Computed values

interstitial O in non-crystalline Ga-Zn oxide of metal ratio Ga:Zn = 5:1, site that at defect charge 0 hosts a peroxo group, with two O–Ga bonds of 1.93 and 1.95 Å from one O and two of 2.02 and 2.04 Å from the other | HSE06 (relaxed in HSE06) (remark: a learned potential made the glass; not checked against measurements, and a related check on crystals missed; the RPA puts such levels lower in energy; one site in one model; includes a lasting rearrangement of the glass) | (0/2−) CTL below the CBM: 1.77 eV
gaseous Re(OMe)⁺, cation of: methoxorhenium | ωB97M-V//ωB97X-D3(BJ) | spin multiplicity of the ground state: 6
the aqueous cleavage of the Zn-O bond of Zn(OH)(H2O)2-OGa(OH)2(H2O) (a cluster model of an oxide of In, Ga, Zn or Sn, such as IGZO or ITO) by acid hydrolysis with H3O⁺, 3 further explicit waters, etchant at 1 mol/L, hydrolysis | LC-ωPBE-D3(BJ)/SMD//B3LYP-D4 (remark: this method missed its lab check; includes the metal's uptake of water; the metal may hold too few waters; forms with a further bridge, which can be much lower, were left out) | reactant-complex free energy at 25 °C, referenced to the free reactants: -46.0 kJ/mol | Gibbs energy of the activated complex for zinc–oxygen bond rupture minus that of the isolated reactants at 25 °C: -30.7 kJ/mol | relative Gibbs energy of the post-reaction complex (25 °C, separated reactants as zero): -29.6 kJ/mol
borosilicate glass with four B to 15 Si (modelled as Si30B8O72), reaction B-O + H2O → B-OH + H-O of one molecule with one B-O bond, mean over 3 typical bonds | PBE0-D3(BJ) on r2SCAN+rVV10 geometries (remark: barely checked against measurements; the glass is a bond-switching model; probably about 0.2 eV too low, to judge by coupled cluster on molecules) | ΔE‡ (relative to the separated gas molecule and glass): 0.74 eV | activation barrier ΔE‡ referenced to the molecule's most stable precursor state at the bond: 1.19 eV
Mo on Ta's site in amorphous Ru50Ta50, mean over sites | RPBE on r2SCAN geometries (remark: not checked against measurements; a learned potential made the glass; only 2 sites gave a value; sites were chosen for an easy hop of the host's atom) | E_b(solute–V_Ta), neighbouring pair, positive for attraction: -0.06 eV | activation barrier for a jump into an adjacent vacant Ta site: 1.01 eV
cleavage of the Si–O bond in the Sn silicate model cluster Si(OH)3-OSn(OH)3 by aqueous OH⁻, plus 3 explicit H2O, etchant conc. 1 M, proceeding associatively | LC-ωPBE-D3(BJ)/SMD//B3LYP-D4 (remark: this method missed its lab check; the change with temperature is unreliable; the metal has fewer neighbors than in many solids, so may react far more easily than its film; the metal may hold too few waters; forms with a further bridge, which can be much lower, were left out) | log10(k_Eyring/s⁻¹) per bond at 80 °C with 1 mol/L etchant: -0.8
AlN glass, reaction Al-N + H2O → Al-OH + H-N of one molecule with one Al-N bond, at one 1.86 Å bond picked for a low product, with the attacked Al bonded to 4 N, and the leaving N to 4 Al at angles of 94°, 101° and 139° to the bond | r2SCAN+rVV10 (remark: this method missed its lab check on reaction energies; a learned potential made the glass; other bonds change too; the search is unsure in glasses with a metal; the molecule falls apart with no barrier; the attacked bond doesn't fully break) | ΔE_r with respect to the isolated gas molecule and the empty glass host (exothermic if < 0): -2.32 eV
aqueous reaction HF + H8N4Si2 (SMILES N[Si]1(N)N[SiH2]N1) → SiF(NH2)2(NHSiH2NH2), non-ionized species at 1 mol·L⁻¹ in pure water, solvent not modeled explicitly | PBE0-D3(BJ)/SMD//B3LYP-D4 (remark: checked against only a few measurements; the continuum hydrates HF too weakly) | free energy of reaction ΔG_r (T = 25 °C): -125.6 kJ/mol
Nb4F20 in the solid state, C2/m phase, molecular solid, 1 formula unit in each primitive cell | rev-vdW-DF2 | ⟨Nb–F⟩: 1.935 Å | shortest F···F contact between neighboring molecules: 2.67 Å | minimum intermolecular Nb–F distance: 3.45 Å
O-deficient, Er-doped monoclinic HfO2 (P21/c), 6.25% of cation sites holding Er and 1.56% of O sites empty for charge neutrality, Hf30Er2O63 SQS supercell, one configuration, matched to the polar phase's (001) plane at +2% biaxial strain, own lowest-energy orientation | DFT (r2SCAN) (remark: not checked against measurements) | minimum pseudocubic lattice parameter: 5.145 Å | intermediate pseudocubic lattice parameter: 5.156 Å | maximum pseudocubic lattice parameter: 5.365 Å
TaN(10-11) surface reaction Ta(NH2)I2* → Ta(NH2)I* + I* (ε phase, N-terminated slab) | rev-vdW-DF2 (remark: this method missed its lab check) | activation energy from the adsorbed reactant: 0.11 eV
LiPd [P-6m2, hexagonal] | DFT (PBEsol) (remark: not checked against measurements) | aa component of the squared intraband plasma frequency, (ħω_p,aa)²: 54.3 eV² | squared Drude plasma frequency (ħω_p)² along c: 12.1 eV²
bare C54-phase TiSi2(001), Mo atom (in F4Mo; bonded to 4 F, and to 2 Si of the surface) of reacted MoF6 (split into F4Mo (on Si and Ti) and 2 × F (on Ti)), surface concentration Γ = 0.64 nm⁻² | r2SCAN ΔSCF on r2SCAN+rVV10 geometries (remark: its lab check passed, but had no case like this; the thin slab distorts; the surface is metastable, as it has a lower form; its calibration, in a metal, may not carry over; other products may be lower; less sure for a transition metal in a compound) | Mo 3d5/2 core-level binding energy relative to E_F (calibrated against one experimental peak): 229.07 eV
bare W(110) surface, Br atom (bonded to Hf, and to W of the surface; one of 2 alike) of intact adsorbed HfBr4, surface concentration Γ = 0.88 nm⁻² | RPBE ΔSCF on r2SCAN+rVV10 geometries (remark: not checked against measurements; at best metastable, as a reacted form is lower) | Br 3d5/2 BE shift (after adding the work function of the surface without adsorbates, reference: Br attached to Hf in HfBr4 vapor): -2.11 eV
gaseous Ir(O)H2, name: dihydridooxoiridium | ωB97M-V//ωB97X-D3(BJ) | spin multiplicity of the ground state: 2
CCHOH + O → CCHO + OH reaction with all species adsorbed on Ru(0001) | RPBE//rev-vdW-DF2 (remark: not checked against measurements) | reaction energy at infinite separation of the adsorbed species: 0.71 eV